Simulation summary

crystal  space group  case  method  remark  result
NaScAs2O7  C2  -  r²SCAN  -  CBM effective mass 0.55 mₑ
BaSrSi  Pnma  (100) surface, 16.8 Å film  DFT-LDA  doubtful: it includes the strain energy of another functional's geometry  surface formation energy 0.77 J/m²
cubic V6MoAl  Pm-3, No. 200  neutral Al-site vacancy, 32-atom supercell, elemental reference states  GGA-PBEsol  -  formation energy 4.19 eV
orthorhombic BaNiGa2(001) surface  Cmcm, No. 63  film thickness 7.1 Å  r²SCAN  -  surface formation energy 0.86 J/m²
tetragonal VRh3Ga2(110) surface  P4/mmm, No. 123  film thickness 8.0 Å  r²SCAN  -  mean density of states in a window of roughly ±0.2 eV centred on EF 0.616 states/eV per atom
PdZrWSe6  -  neutral W-on-Se antisite (site 3 of 6) in a sheet, 27-atom supercell, elemental reference states  HSE  doubtful: it includes the strain energy of another functional's geometry  formation energy 2.52 eV
L12 TaCo3  Pm-3m  Sn substituting for Co, 1 in 24  r²SCAN  -  substitution energy 1.00 eV
trigonal AgAuPdSn(11-20) surface  P3m1, No. 156  film thickness 9.2 Å  r2SCAN+D3(BJ)+SOC  -  work function 4.48 eV